amorphous HfO2 with 6.7 OH per nm², F atom (in CHF2; bonded to C, and to Hf of the surface) of reacted CF2 (turned into CHF2 (with H from the slab, on Hf and O)), coverage 0.84 per nm²
functional: r2SCAN on r2SCAN+rVV10 geometries
remark: one small patch, and a learned potential made the glass; other products may be lower
Bader charge of F (ground state): -0.66 e
Bader charge of F (with the core hole, counting its charge): 0.04 e
adsorbate's gain of Bader electrons with the core hole (which overstates the charge transfer): 0.23

4H-CSi (P63mc), vanadium replacing Si paired with Mg replacing Si, 4H, -1 charge state, two Si sites coordinated by 4 C (1.88–1.89 Å) and by 4 C (1.89–1.90 Å) respectively
functional: DFT (r2SCAN)
remark: such values missed their lab check
initial-state Si 2p binding-energy shift from the perfect crystal (mean over 2 atoms 3.5 Å from the defect's centre): -0.61 eV
initial-state Si 2p binding-energy shift from the perfect crystal (mean over 3 atoms 4.1 Å from the defect's centre, the lower in value of 2 sorts there): -0.63 eV
initial-state Si 2p binding-energy shift from the perfect crystal (mean over 2 atoms 4.1 Å from the defect's centre, the higher in value of 2 sorts there): -0.11 eV
initial-state Si 2p binding-energy shift from the perfect crystal (one atom 4.4 Å from the defect's centre): -0.08 eV

β-Ga2O3(010) slab with a fluorinated surface holding 11.6 F per nm², ligand transfer F* + SiBr4 → Br* + SiFBr3, which hands Br to a top Ga atom (originally bonded to 3 F and 2 O), A = 1.37 nm² per surface cell
functional: ωB97M-V//r2SCAN+rVV10
remark: r2SCAN+rVV10 missed its lab check on barriers; the saddle covers only part of the step; the surface is metastable, as it has a lower form
transition-state energy (relative to the separated reactants): -0.13 eV

excess sulfur atom in a-WSi2, in one cell, at the most stable site, with nearby atoms W 2.34, W 2.40, W 2.40, Si 2.41 Å away
functional: DFT (r2SCAN)
remark: a most stable site has a host atom moved to another place, and a lower one may have been missed; a learned potential made the glass
vibrational frequency of S in the fixed host (lowest of three modes): 271 cm⁻¹
vibrational frequency of S in the fixed host (middle of three modes): 358 cm⁻¹
vibrational frequency of S in the fixed host (highest of three modes): 396 cm⁻¹

alpha-quartz SiO2 (P3221), Al on Si's site next to interstitial Na, charge -1, spin 1/2, about C1 symmetry, nucleus: O with 2 Si at 1.59 to 1.78 Å and 1 Na at 2.39 Å, 1.78 Å from the atom with the most spin
functional: r2SCAN on HSE06 geometries
remark: this charge is never the stable one; in a test radical the isotropic part was over 25% off the all-electron value
isotropic ¹⁷O hyperfine coupling a: -134 MHz
axial ¹⁷O hyperfine coupling b (A∥ = a + 2b): -17.8 MHz

rhombohedral LaAlO3 (R-3c), Ru on La's site
functional: DFT (r2SCAN)
Bader charge of the Ru atom (defect charge +1): 1.66 e
Bader charge of the Ru atom (defect charge 0): 1.41 e
Bader charge of the Ru atom (defect charge -1): 1.02 e
Bader charge of the Ru atom (defect charge -2): 0.79 e
Bader charge of the Ru atom (defect charge -3): 0.27 e

beta-Si3N4 (P63/m), C on Si's site next to a vacancy of N, on the N site with 3 Si neighbours at a mean 1.74 Å, net spin 1 μB at charge -2 and 0 μB at charge -3, in a metastable form at charge -3
functional: DD-r2SCAN
remark: the same atoms are lower as another defect; such barriers missed their lab check, and real ones can be far lower
classical capture barrier from the configuration-coordinate curves (electron capture at charge -2): 0.01 eV
Marcus capture barrier (electron capture at charge -2): 0.02 eV

rutile TiO2 (P42/mnm), Hg on Ti's site, net spin 1 μB at charge +1 and 0 μB at charge 0
functional: hybrid DFT (HSE06)
remark: one charge is never the lowest (negative U); depends on the cell's size; the host also self-traps holes; such barriers missed their lab check, and real ones can be far lower
classical capture barrier from the configuration-coordinate curves (hole capture at charge 0): 0.00 eV
Marcus capture barrier (hole capture at charge 0): 0.00 eV